| formula | space group | method | formation energy from the elements [eV/atom] | measured |
|---|---|---|---|---|
| LaNi | P6₃/mmc | LDA | -0.3 | LaNi (CrB type, Cmcm): formation enthalpy = -49.6 kJ/mol |